single Mo adatom on Ir(1 ML, pseudomorphic)/Cu(111); RPBE (remark: not checked against measurements; the added element's arrangement is assumed); lowest-barrier direction's hop activation energy: 0.512 eV